{"compound": "hydroxylated (-111) surface of monoclinic HfO₂ with 2.3 terminal and 2.3 bridging OH groups per nm²", "system": "F atom (bonded to Hf of the surface) of reacted SF4 (split into F3S (on O) and F (on Hf)), coverage = 0.76/nm2", "method": "r²SCAN ΔSCF on r²SCAN+rVV10 geometries", "remark": "not checked against measurements; other products may be lower", "core-level F 1s binding-energy shift (relative to F bonded to S in gaseous SF4, a mean over 4 such atoms) [eV]": -5.11, "initial-state part of the F 1s shift (relative to F bonded to S in gaseous SF4, a mean over 4 such atoms) [eV]": -3.20, "final-state (screening) part of the F 1s shift (relative to F bonded to S in gaseous SF4, a mean over 4 such atoms) [eV]": -1.91}